DFT results

## (110) surface of molybdenum with a 2×1 superstructure of oxygen in threefold hollows at half-monolayer coverage, C atom (bonded to O and Ru, and to 2 Mo of the surface) of intact adsorbed tricarbonyl(1,3-cyclohexadiene)ruthenium, at a coverage of 0.89/nm²
RPBE ΔSCF on r2SCAN+rVV10 geometries results
remark: its lab check passed, but had no case like this; at best metastable, as a reacted form is lower
EB(C 1s) (EF = 0, calibrated to one experimental line): 285.32 eV

## Ru(0001) with a quarter monolayer of atomic oxygen adsorbed at hcp hollows in a (2×2) arrangement, C atom (bonded to 3 H and O; one of 4 alike) of intact adsorbed Hf(OMe)4, at a coverage of 0.99/nm²
RPBE ΔSCF on r2SCAN+rVV10 geometries results
remark: its lab check passed, but had no case like this
EB(C 1s) (EF = 0, calibrated to one experimental line): 285.86 eV

## clean C54-TiSi2(001), C atom (bonded to H and 2 C, and to Ti of the surface) of intact adsorbed MgCp2, at a coverage of 0.64/nm²
RPBE ΔSCF on r2SCAN+rVV10 geometries results
remark: its lab check passed, but had no case like this; the thin slab distorts; the surface is metastable, as it has a lower form; partly dissociated, with a bond stretched by over 18%
EB(C 1s) (EF = 0, calibrated to one experimental line): 284.09 eV

## (101) face of alpha-cristobalite SiO2 carrying 4.9 hydroxyls per square nanometre as single silanols, C atom (in C7H19HfN2O; bonded to 3 H and C; one of 2 alike) of the adsorbed product of the step O-Hf(NEtMe)3* + MeOH → O-Hf(NEtMe)2(OMe)* + HNEtMe (earlier: Hf(NEtMe)4 binds at O-H and loses NEtMe as HNEtMe), at a coverage of 0.61/nm²
r2SCAN ΔSCF on r2SCAN+rVV10 geometries results
remark: its lab check passed, but had no case like this; the product may have lower forms
C 1s binding energy (referenced to the vacuum level of the adsorbate-free surface, calibrated to one measured line): 289.65 eV

## bare amorphous InGaZnO4, C atom (bonded to 3 H and Si; one of 2 alike) of intact adsorbed SiMe2(NMe2)2, coverage 0.86 per nm²
HSE06 ΔSCF on r2SCAN+rVV10 geometries results
remark: its lab check passed, but had no case like this; one small patch, and a learned potential made the glass
C 1s binding energy (referenced to the vacuum level of the adsorbate-free surface, calibrated to one measured line): 290.84 eV

## bare W(110), C atom (in C8H10O2Ru; bonded to 3 C and Ru; one of 2 alike) of reacted tricarbonyl(2,3-dimethylbutadiene)ruthenium (split into C8H10O2Ru (on W) and CO (on W)), coverage 0.88 per nm²
RPBE ΔSCF on r2SCAN+rVV10 geometries results
remark: its lab check passed, but had no case like this; other products may be lower; a charge-transfer final state, so the main line may lie higher
EB(C 1s) (EF = 0, calibrated to one experimental line): 284.77 eV

## hydroxylated α-Al2O3(0001) (15.3 bridging OH/nm²), C atom (bonded to 3 H and Al) of intact adsorbed AlMe, at a coverage of 0.73/nm²
HSE06 ΔSCF on r2SCAN+rVV10 geometries results
remark: its lab check passed, but had no case like this; at best metastable, as a reacted form is lower; a bond of the surface opens
C 1s binding energy (referenced to the vacuum level of the adsorbate-free surface, calibrated to one measured line): 286.68 eV

## clean (10-10) surface of AlN, C atom (bonded to 3 H and O) of intact adsorbed MeOH, at a coverage of 1.08/nm²
r2SCAN ΔSCF on r2SCAN+rVV10 geometries results
remark: its lab check passed, but had no case like this; at best metastable, as a reacted form is lower
C 1s binding energy (referenced to the vacuum level of the adsorbate-free surface, calibrated to one measured line): 292.29 eV

## pristine Ir(111), C atom (in C4O4W; bonded to O and W; one of 4 alike) of the adsorbed product of the step W(CO)5* → W(CO)4* + CO* (earlier: W(CO)6 dissociates at its bond to CO), at a coverage of 0.98/nm²
r2SCAN ΔSCF on r2SCAN+rVV10 geometries results
remark: its lab check passed, but had no case like this; the product may have lower forms
EB(C 1s) (EF = 0, calibrated to one experimental line): 285.39 eV

## surface-fluorinated (-111)-oriented monoclinic HfO2 (fluorine areal density 18.3 nm⁻²), C atom (bonded to H and 2 O) of intact adsorbed HCOOH, at a coverage of 0.76/nm²
r2SCAN ΔSCF on r2SCAN+rVV10 geometries results
remark: its lab check passed, but had no case like this; the surface is metastable, as it has a lower form; a bond of the surface opens; less sure, as electrons probably drifted into a level that the hole pulls down
C 1s binding energy (referenced to the vacuum level of the adsorbate-free surface, calibrated to one measured line): 296.51 eV

## Si(100)-(2×1), with one Cl on each dimer atom, C atom (in C6H10; bonded to 2 C, and to Si of the surface) of reacted 3-hexyne (turned into C6H10Cl (with Cl from the slab, on Si)), coverage 0.85 per nm²
r2SCAN ΔSCF on r2SCAN+rVV10 geometries results
remark: other products may be lower
C 1s binding energy (referenced to the vacuum level of the adsorbate-free surface, calibrated to one measured line): 289.27 eV

## gaseous formaldehyde (HCHO), C atom (bonded to 2 H and O), molecule in vacuo
PBEsol ΔSCF on r2SCAN+rVV10 geometries results
C 1s XPS binding energy on the vacuum scale with single-line experimental calibration: 294.59 eV
shift in C 1s core ionisation energy relative to carbon attached to 4 H in CH4 gas: 3.75 eV

## clean (110) surface of RuAl, C atom (in C10H8Co; bonded to H, 2 C and Co; one of 8 alike) of reacted CoCp2 (split into C10H8Co (on Ru) and 2 × H (on Ru)), at a coverage of 1.00/nm²
r2SCAN ΔSCF on r2SCAN+rVV10 geometries results
remark: its lab check passed, but had no case like this; other products may be lower
EB(C 1s) (EF = 0, calibrated to one experimental line): 284.54 eV